First-principles data

At the r2SCAN level, SrRhP (P213) shows a cell volume per atom of 21 A^3/atom.